Calculated properties

t-HfO2 (001) slab in vacuum (P42/nmc, 6 cation layers), indexed on a 3.6 × 3.6 × 5.2 Å cell, with 1 × (O replaced by NH) on each face per 25 Å² cell by HSE06 on r²SCAN+rVV10 geometries (remark: not checked against measurements; it may have no barrier to the lower form; sensitive to the arrangement of H; only metastable; the k-mesh can miss a band edge) => ionisation energy (mean of both faces) 6.39 eV, electron affinity (mean of both faces) 2.08 eV, calculated band gap (counting any surface states) 4.31 eV
freestanding Hf0.5Zr0.5O2 membrane with (101) faces and 8 cation layers, derived from the polar oIII polymorph (Pca2_1), polar axis c, Hf and Zr in alternate planes, with 1 × (O²⁻ added on the positive face and O²⁻ taken off on the negative face) per 37 Å² cell by HSE06 on r²SCAN+rVV10 geometries (remark: not checked against measurements; it may have no barrier to the lower form; only metastable; the k-mesh can miss a band edge) => ionisation energy (polarization's positive face) 7.45 eV, ionisation energy (polarization's negative face) 4.79 eV, electron affinity (polarization's positive face) 3.97 eV, electron affinity (polarization's negative face) 1.30 eV, calculated band gap (counting any surface states) 3.48 eV
a free-standing (211) film of 5 cation layers cut from antipolar orthorhombic (Pbca) ZrO2, indexed on a 10.1 × 5.3 × 5.1 Å cell, in-plane lattice relaxed, with areas as cut, bare by r²SCAN+rVV10 (remark: not checked against measurements; the k-mesh can miss a band edge) => ionisation energy (mean of both faces) 7.16 eV, electron affinity (mean of both faces) 3.13 eV, calculated band gap (counting any surface states) 4.02 eV